Simulation summary

- dangling bond of O3≡Si• type near the Si(110)/SiO2 interface, 4.3 Å into the amorphous SiO2 from interface 2, total charge 0, reaction: Si-H + HF → Si-F + H2: r2SCAN+rVV10 (remark: one path at one site in one model; not checked against measurements) energy of the transition state relative to the neutral passivated site alone and HF in the gas 1.09 eV, energy of the final state relative to the neutral passivated site alone and HF in the gas -1.48 eV, reaction energy from separated reactants to separated products -1.49 eV